DFT results

compound	symmetry	case	functional	remark	result
C1 Cr1 Hf1 N1	Cm, no. 8	-	PBE	-	magnetic moment 0.00 μ_B/atom
PbMnO₃ (lead manganite)	P6₃/mmc, no. 194	-	PBE	-	maximum spin magnetic moment on a single atom 2.447 μB
CaGa2SnO6	R-3	at 3 GPa	PBEsol	-	calculated direct band gap 3.499 eV
Bi2 Se2 Te1	-	ultrathin sheet, biaxially strained in plane by +0.75%	PBE+D3(BJ)	-	ionization potential (IP) 5.93 eV
SnS (tin monosulfide)	-	ultrathin sheet	BLYP	-	ionization potential (IP) 4.16 eV
Ba2ZrPbO6	P4/mmm	-	PBE	-	length of lattice vector a 4.294 Å; unit-cell parameter c 8.551 Å; mass per unit volume 7.046 g/cm3; average nearest-neighbour interatomic distance 2.301 Å
TiSiO4	R-3m	-	PBE	-	mass per unit volume 1.882 g/cm3; average nearest-neighbour interatomic distance 1.698 Å; length of lattice vector a 5.463 Å; unit-cell parameter c 28.67 Å; Ti-site bond length averaged over the 4 nearest neighbours 1.792 Å
Ge4 Si1 Sn3	P3m1, no. 156	(11-20) biaxial strain, ε = -1.5%	r²SCAN	without LO-TO splitting	highest Γ-point phonon frequency 377 1/cm